DFT results

Zn3CdSe4 in #25, neutral Se-site vacancy (next to 1 Cd and 3 Zn), 32-atom supercell by DFT-r2SCAN -> mean outward shift of the defect site's first shell of neighbours -0.137 Å, largest shift of a host atom 0.975 Å
TaZr5Ge4 in #83, neutral Zr-site vacancy (6-fold site), 30-atom supercell by DFT-r2SCAN -> mean outward shift of the defect site's first shell of neighbours -0.058 Å, largest shift of a host atom 0.138 Å
V8Ta3Hf in #156, neutral vanadium on the Ta site (next to 1 Hf, 3 Ta and 12 V), 36-atom supercell by DFT-r2SCAN -> mean outward shift of the defect site's first shell of neighbours -0.020 Å, largest shift of a host atom 0.026 Å
Mo5WTa in #107, neutral Mo-site vacancy (site 4 of 5), 35-atom supercell by DFT-r2SCAN -> mean outward shift of the defect site's first shell of neighbours -0.017 Å, largest shift of a host atom 0.029 Å
BiPd9V2 in #123, neutral Pd-site vacancy (site 1 of 4), 24-atom supercell by DFT-r2SCAN -> mean outward shift of the defect site's first shell of neighbours -0.018 Å, largest shift of a host atom 0.039 Å
GaZrSc2N in #123, neutral Ga-site vacancy, 40-atom supercell by DFT-r2SCAN -> mean outward shift of the defect site's first shell of neighbours 0.039 Å, largest shift of a host atom 0.044 Å
BiFe2NaO6 in #146, neutral Fe-site vacancy (site 1 of 2), 40-atom supercell by DFT-r2SCAN -> mean outward shift of the defect site's first shell of neighbours 0.211 Å, largest shift of a host atom 0.615 Å
FeBaP in #129, neutral P-site vacancy, 24-atom supercell by DFT-PBEsol -> mean outward shift of the defect site's first shell of neighbours -0.108 Å, largest shift of a host atom 0.110 Å